Computed values

* In3Se4, two-dimensional crystal: r2SCAN+rVV10 (remark: doubtful) work function φ 5.1 eV
* (110)-oriented AsNV3 surface (Cmcm), 11.7-Å-thick slab: r²SCAN work function φ 3.9 eV
* AuBi, (10-10) film, about 12 Å thick: HISS work function φ 4.1 eV
* TiRu3Al2 (P-3m1), (11-20) surface, 8.5 Å film: r²SCAN work function φ 4.7 eV
* RuZn2Si, (10-10) film, about 10 Å thick (on the ordered crystal's own axes), with Fe for the outermost Ru: PBEsol work function φ 4.2 eV
* (110)-oriented MoV3 surface (Fm-3m), 6.4-Å-thick slab: r²SCAN work function φ 4.8 eV
* (110)-oriented Au2GaZr surface (Fm-3m), 4.6-Å-thick slab: r²SCAN work function φ 4.3 eV
* (11-20)-oriented layered hexagonal MgMoN2 surface, 7.2-Å-thick slab: PBEsol work function φ 3.7 eV
* Ir3InAl2 (P4/mmm), (110) surface, 6.3 Å film: HSE06 work function φ 4.8 eV
* (001)-oriented Al2AuMg8 surface (Immm), 14.3-Å-thick slab: rev-vdW-DF2 work function φ 4.4 eV
* PtNi6Zn2 (C2/m), (100) surface, 3.8 Å film: HISS work function φ 3.9 eV
* (110)-oriented CLa6N2 surface (P-1), 12.4-Å-thick slab: LDA (remark: doubtful: the cells may differ in a second way, such as a distortion that only some of them made, so their differences needn't come from the stated change) work function φ 2.7 eV
* Nb3Al2C (P4132), (001) surface, 7.1 Å film: HSE06 work function φ 3.9 eV
* (010)-oriented Hf2MoN2Ti surface (Amm2), 11.2-Å-thick slab: TM work function φ 3.8 eV
* W5Ag2 (C2/m), (100) surface, 9.2 Å film: r²SCAN work function φ 4.4 eV
* (110)-oriented MnRhTe surface (F-43m), 6.4-Å-thick slab: r²SCAN work function φ 4.4 eV
* Sc2C (R-3m), (11-20) surface, 13.2 Å film: HSE06 work function φ 2.8 eV
* (100)-oriented Al4CuNiRu2 surface (I4mm), 10.0-Å-thick slab: HSE06 work function φ 4.9 eV
* (110)-oriented CNTa2 surface (Cmc21), 8.2-Å-thick slab: HSE06 work function φ 2.9 eV
* NbCo2Cu (Fm-3m), (110) surface, 10.2 Å film: HSE06 work function φ 4.5 eV
* (10-10)-oriented Al2CaMgPt2 surface (P-3m1), 3.8-Å-thick slab: MS-B86bl (remark: doubtful) work function φ 4.3 eV
* Zr4CrZn3 (P4/mmm), (110) surface, 4.6 Å film: LDA work function φ 3.5 eV
* Ba2SnBi2 (P4/mbm), (100) surface, 12.6 Å film: MGGAC (remark: doubtful) work function φ 3.0 eV
* Hf2IrPd (Cmcm), (010) surface, 9.6 Å film: optB88-vdW work function φ 4.2 eV
* (11-20)-oriented AuPt2Ru surface (R-3m), 4.1-Å-thick slab: PBEsol work function φ 5.3 eV
* MgLa2Co2 (P4/mbm), (101) surface, 8.7 Å film: OFR2 work function φ 2.4 eV
* (10-11)-oriented Cu2Sb3 surface (R-3c), 14.0-Å-thick slab: LDA work function φ 4.6 eV
* (100)-oriented Co3W surface (I4/mmm), 8.9-Å-thick slab: optPBE-vdW work function φ 5.0 eV
* AsPd2Te, slab cut parallel to the (11-20) plane, about 8 Å thick, with sulfur in place of the outermost tellurium: TM work function φ 5.0 eV
* (110)-oriented Ni2PdSn4 surface (C2/m), 11.6-Å-thick slab: r²SCAN work function φ 4.5 eV
* (010)-oriented Ga2PSb surface (C2/m), 5.5-Å-thick slab: LDA work function φ 4.4 eV
* (010)-oriented MnMo2V6 surface (C2/m), 4.3-Å-thick slab: r2SCAN+rVV10 work function φ 4.8 eV